First-principles data

amorphous Ga-Zn mixed oxide with a molar Ga-to-Zn ratio of 1:1, Zn atom (bonded to 4 O; 3.80 Å from the defect) at interstitial H (charge -1; as H on metal; nearest metals Zn at 1.6 Å, Zn at 1.8 Å, Ga at 3.1 Å, Ga at 3.2 Å and Zn at 3.3 Å)
functional: HSE06 on r2SCAN geometries
remark: such values missed their lab check; a learned potential made the glass; usually not the lowest form at this charge
⁶⁷Zn quadrupolar coupling constant C_Q: 22.2 MHz

amorphous Ga-Zn mixed oxide with a molar Ga-to-Zn ratio of 1:2, Zn atom (bonded to 4 O; 2.58 Å from the defect) at interstitial H (charge -1; as H on metal; nearest metals Zn at 1.7 Å, Zn at 1.8 Å, Zn at 1.9 Å, Zn at 2.6 Å and Zn at 3.3 Å)
functional: HSE06 on r2SCAN geometries
remark: such values missed their lab check; a learned potential made the glass; usually not the lowest form at this charge; the sign means little, as η is near 1
⁶⁷Zn quadrupolar coupling constant C_Q: -18.0 MHz

amorphous Ga-Zn oxide (Ga:Zn = 1:5), Zn atom (bonded to 4 O; to 5 O without the defect; 2.23 Å from the defect) at an O vacancy (charge +2; the missing O was bonded to 4 Zn; nearest metals Zn at 2.0 Å, Zn at 2.2 Å, Zn at 2.6 Å, Zn at 2.9 Å and Zn at 3.3 Å)
functional: HSE06 on r2SCAN geometries
remark: such values missed their lab check; a learned potential made the glass
⁶⁷Zn quadrupolar coupling constant C_Q: 10.5 MHz

amorphous In-Zn oxide (In:Zn = 1:5), Zn atom (bonded to 4 O at 1.94 to 2.02 Å) (the lower in coupling of 2 such), defect-free, quenched sample 4
functional: LAK on r2SCAN geometries
remark: such values missed their lab check; a learned potential made the glass
⁶⁷Zn quadrupolar coupling constant C_Q: -13.2 MHz

amorphous In-Zn mixed oxide with a molar In-to-Zn ratio of 1:3, Zn atom (with a share of the trapped electrons; neighbours O at 1.91, 1.99 and 1.99 Å; nearest metal In at 2.62 Å; 4.74 Å from the defect) at interstitial H (charge -1; as a hydroxyl; nearest metals Zn at 2.3 Å, Zn at 2.5 Å, Zn at 2.7 Å, In at 2.7 Å and In at 2.7 Å)
functional: HSE06 on r2SCAN geometries
remark: such values missed their lab check; a learned potential made the glass; it may ionize in a larger cell; metals trap two of the electrons, and in HSE06 such forms are almost never as stable as charge +1; the sign means little, as η is near 1
⁶⁷Zn quadrupolar coupling constant C_Q: 20.6 MHz
EFG tensor asymmetry: 0.96